Q: What does r²SCAN+rVV10 give for amorphous Te-Ge-Ga (25 at.% Ge and 22 at.% Ga, balance Te) (remark: a learned potential made the glass; this method failed its lab check; its conductivities tend to be low)?
A: The Allen-Feldman thermal conductivity (100 K) is 0.151 W/(m K), the Allen-Feldman thermal conductivity (150 K) is 0.158 W/(m K), the Allen-Feldman thermal conductivity (200 K) is 0.162 W/(m K), the Allen-Feldman thermal conductivity (250 K) is 0.163 W/(m K), the Allen-Feldman thermal conductivity (400 K) is 0.165 W/(m K) and the Allen-Feldman thermal conductivity (500 K) is 0.165 W/(m K).